First-principles data

| formula | space group | case | method | remark | theoretical smallest valence-to-conduction band gap at the same k-point [eV] | experiment |
|---|---|---|---|---|---|---|
| SrAl2HfO6 | P4/mmm, No. 123 | same cell size and shape as BaAl2HfO6 | PBE | - | 2.689 | - |
| ordered Cd0.5Hg0.5S | R3m, No. 160 | - | WC | - | 0.336 | - |
| Cu2GaAlS4 | I-4, No. 82 | same cell size and shape as Cu2GaAlSe4 | PBEsol+D3 | - | 0.680 | - |
| K2SnGeCl6 | Pm, No. 6 | +0.75% isotropic strain within the (100) plane | HSE06@PBE | - | 3.932 | - |
| YInAlN3 | P4mm, No. 99 | - | HSE03 | doubtful: the step to a band edge, which was taken from another method's bands, may not hold here | 1.092 | - |
| MoSeS | P-3m1 | -0.5% uniaxial strain along [11-20] | GFN1-xTB (tight binding) | doubtful: it relaxed to a cell whose proportions differ from the given one's by over 8% | 0.619 | - |
| HfTiO4 | P21/c | +1% uniaxial strain along [100] | r2SCANh | - | 3.453 | - |
| Cd3SeTe2 | P3m1, No. 156 | at p = 4.5 GPa | PBE+D3 | - | 0.436 | - |
| zinc-blende indium(III) nitride | - | -1% isotropic strain within the (001) plane | HSEsol | - | 0.475 | unstrained InN (zincblende, F-43m): band gap 0.61 eV (direct) |
| CsTlCl3 | Fm-3m | - | HSE06@PBE | - | 2.289 | - |
| lanthanum lutetium oxide | P3m1, No. 156 | -2.4% isotropic strain within the (0001) plane | HSE06@PBE | - | 6.257 | unstrained LaLuO3 (perovskite, Pnma): optical gap 5.6 eV |
| HfZr2TiS8 | Amm2, No. 38 | - | HSEsol | - | 1.990 | - |